According to r2SCAN+rVV10, the band of the rock of CH3 bonded to C (the 2nd highest in wavenumber of 3 such; 2 modes per cell) at the reacting site before the step O-SiH2(NHtBu)* + H2O → O-SiH2(OH)* + tBuNH2 (earlier: SiH2(NHtBu)2 binds at O-H and loses NHtBu as tBuNH2) on amorphous InGaZnO4 with 6.9 OH per nm² (1.2 nm² cell) (remark: such values missed their lab check in r2SCAN+rVV10; one small patch, and a learned potential made the glass) has a harmonic wavenumber (intensity-weighted mean) of 1057 cm-1 and a harmonic wavenumber with D in place of H of 834 cm-1. According to rev-vdW-DF2, the surface reaction Mo(NH3)P(PF3)2(ads) → Mo(NH3)(PF3)2(ads) + P(ads) on the Mo/N-terminated (001) plane of β-Mo2N (remark: this method puts whole depositions too far uphill) has a reaction energy (each species adsorbed separately) of 0.14 eV. At the rev-vdW-DF2 level, the band of the Ru-F stretch of F bonded to Ru and W (mixed with the skeletal bend at W bonded to five F and three Ru; one mode per cell) at the reacting site after the step WF6 → WF5* + F* on pristine Ru(0001) (A_cell = 1.0 nm²) (remark: the product may have lower forms) shows a mean length of the stretching bonds of 2.260 Å. According to DFT-HSE06, the Mg–Be complex (MgC–BeC) in cubic diamond (C) (charge -1, spin 1/2, about Cs symmetry, nucleus: Be with 6 C at 1.62 to 1.92 Å and 1 Mg at 1.91 Å, part of the defect, 3.43 Å from the atom with the most spin) has an isotropic ⁹Be hyperfine coupling a of 0.64 MHz, an axial ⁹Be hyperfine coupling b (A∥ = a + 2b) of -0.17 MHz, a quadrupole coupling eQVzz/h of ⁹Be of 2.18 MHz, a field-gradient asymmetry η of 0.03, a net spin on the atom (in its Voronoi cell) of 0.002 electrons and a net p spin on the atom (in its PAW sphere) of 0.002 electrons. According to DFT-HSE06, Cd substituting for Mg (CdMg) in MgO (Fm-3m) (charge +1, spin 1/2, about D2h symmetry, nucleus: O with 5 Mg at 2.09 to 2.15 Å and 1 Cd at 2.17 Å, 3.04 Å from the atom with the most spin, mean of 2 alike) has an isotropic ¹⁷O hyperfine coupling a of -19.8 MHz, an axial ¹⁷O hyperfine coupling b (A∥ = a + 2b) of -26.7 MHz, a quadrupole coupling eQVzz/h of ¹⁷O of -4.38 MHz, a field-gradient asymmetry η of 0.00, a net spin on the atom (in its Voronoi cell) of 0.159 electrons and a net s spin on the atom (in its PAW sphere) of 0.004 electrons. At the PBEsol ΔSCF on HSE06 geometries level, an O atom (bonded to 1 H at 1.01 Å, 1 Ga at 1.89 Å and 1 In at 2.19 Å; bonded to the added H; 4.7 Å into the amorphous InGaZnO4 from the interface) at Al on Ga's site with added H (charge +1; 6.3 Å into the amorphous InGaZnO4 from the interface) in a stack of model 2 of the amorphous SiO2/amorphous InGaZnO4 heterostructure (remark: atoms' shifts narrowly missed their lab check; one small model of the interface; includes a wider rearrangement of the stack) shows a core-level O 1s binding-energy shift (relative to the same atom without the defect) of 1.61 eV, an initial-state part of the O 1s shift (relative to the same atom without the defect) of 0.92 eV and a final-state (screening) part of the O 1s shift (relative to the same atom without the defect) of 0.69 eV. According to HSE06 ΔSCF on r2SCAN+rVV10 geometries, an S atom (in SH; bonded to H, and to 2 In of the surface) of reacted H2S (split into SH (on In) and H (on O)) on bare bixbyite In2O3(111) (coverage 0.56 per nm²) (remark: its lab check passed, but had no case like this; other products may be lower) has a core-level S 2p3/2 binding energy (from the vacuum level of the adsorbate-free surface, calibrated to one measured line) of 167.35 eV. According to r2SCAN+rVV10, the band of the bend of OH bonded to Si (mixed with the Si-O stretch of OH bonded to Si; motion of the slab's own bonds; the lower in wavenumber of 2 such; 2 modes per cell) at the reacting site after the step Hf-O-H* + HfCl4 → Hf-O-HfCl3* + HCl (earlier: HfCl4 binds at O-H and loses Cl as HCl, then H2O replaces the grafted group's Cl with OH, releasing HCl (three times)) on hydroxylated (101) face of α-cristobalite SiO2 with 4.9 OH nm⁻² present as single silanols (A_cell = 1.6 nm²) (remark: such values missed their lab check in r2SCAN+rVV10; the product may have lower forms) has a harmonic wavenumber (intensity-weighted mean) of 865 cm-1 and a harmonic wavenumber with D in place of H of 650 cm-1. At the r2SCAN+rVV10 level, a surface N atom (bonded to 2 Si, and to W of the adsorbate; 0.2 Å below the adsorbate-free surface's top heavy atom) beside the adsorbed product of the step WF5* → WF4* + F* (earlier: WF6 dissociates at its bond to F) on bare (0001)-oriented β-Si3N4 surface (adsorbate coverage of 0.67 per nm²) (remark: the surface is metastable, as it has a lower form; the product may have lower forms) shows a shortest bond length N-Si of 1.83 Å, a longest bond length N-Si of 1.94 Å and a bond length N-W (to the adsorbate) of 1.93 Å. According to HSE06 on r2SCAN geometries, an O atom (bonded to 2 In and 1 Ga; 3.29 Å from the defect) at an O vacancy holding one H (charge -1; as H on metal; the missing O was bonded to 1 In and 3 Zn; nearest metals Zn at 1.7 Å, Zn at 1.9 Å, Zn at 2.0 Å, In at 2.4 Å and Zn at 3.6 Å) in amorphous InGaZnO_x (In/Ga/Zn molar ratio 1/1/4) (remark: such values missed their lab check; a learned potential made the glass; it may ionize in a larger cell; metals trap two of the electrons, and in HSE06 such forms are almost never as stable as charge +1; includes a lasting rearrangement of the glass) has a quadrupole coupling C_Q of ¹⁷O of 4.05 MHz. At the DFT-r2SCAN level, interstitial H in amorphous In-Si-O with an In/Si atomic ratio of 14/1 (mean value over samples) (remark: a learned potential made the glass; not checked against measurements; the RPA puts such levels lower in energy) shows a transition level below conduction band (+1/-1, between each charge's most stable site, counting only the hydride at -1) of -1.47 eV. At the RPBE level, a single sulfur atom on the (100) face of tantalum (remark: not checked against measurements) shows an adsorption energy from the free atom (negative if bound) of -6.602 eV. At the binary-encounter-Bethe (BEB) theory on G0W0 levels//ωB97X-D3(BJ) level, gaseous YMe2(OH) (name: hydroxodimethylyttrium) (remark: not checked against measurements) shows a peak total electron-impact ionization cross section of 14.5 Å² and an electron energy at the peak of the ionization cross section of 70 eV. At the r2SCAN ΔSCF on r2SCAN+rVV10 geometries level, a C atom (in C2H5Zn; bonded to 3 H and C) of the adsorbed product of the step N-H* + ZnEt2 → N-ZnEt* + C2H6 on AlN(10-10) with one NH2 adsorbed at each top-layer Al site and one H at each top-layer N site (adsorbate coverage of 1.08 per nm²) (remark: its lab check passed, but had no case like this; the product may have lower forms) shows a core-level C 1s binding energy (from the vacuum level of the adsorbate-free surface, calibrated to one measured line) of 289.18 eV. At the DFT-HSE06 level, Be on Hf's site in HfZrO4 (Cmmm) (remark: the host's gap may be too narrow) shows a transition level above valence band (+2/+1) of 1.12 eV and a transition level below conduction band (+2/+1) of 4.24 eV. According to harmonic transition-state theory on optB88-vdW//rev-vdW-DF2, the reaction cyclo[C(CH2)CCHCHCH]* → cyclo[C(CH2)CCCHCH]* + H* on Al-terminated D023-ZrAl3(110) (remark: the same calculation in rev-vdW-DF2 missed its lab check on barriers) has a log10 of the forward rate constant in s⁻¹ (200 °C) of 0.9, a log10 of the forward rate constant in s⁻¹ (300 °C) of 3.0, a log10 of the forward rate constant in s⁻¹ (400 °C) of 4.5 and a log10 of the backward rate constant in s⁻¹ (300 °C, per site at unit coverages) of 0.4.